[HSE06] ordered Mg0.5Cd0.5GeP2 in I-4, no. 82, carriers: electrons: smallest principal electron effective mass (HSE06) = 0.34 m0, HSE06 electron effective mass along the heaviest direction = 0.38 m0, assured conduction-band density of states effective mass at the HSE06 level = 0.45 m0, HSE06 conduction-band complexity factor = 2.9, assured electron Fermi-surface complexity factor Nv*K* at the HSE06 level = 1.6, minimum vertical separation between the two lowest conduction bands near the CBM (HSE06) = 0.04 eV